PBEsol+DMFT gives FeTaB [P-62m, no. 189] a theoretical bandgap of 0.00 eV.
In experiments on Si0.8Ge0.2 (alloy, amorphous), the optical gap is 1.62 eV (film, hydrogenated (a-Si1-xGex:H), glow discharge). DFT-HSE06 gives GeSi4 [I41/amd, no. 141] a theoretical bandgap of 1.07 eV.
As measured, PtSi (Pnma) has a band gap of 0 eV (B31, a metal, no gap). r²SCAN+rVV10+SOC gives orthorhombic PtSi [Pnma] a theoretical bandgap of 0.00 eV.
DFT-r2SCAN predicts that the (010) surface of NbCo2B2 [Cmc21] (9.5 Å film) has a theoretical bandgap of 0.00 eV.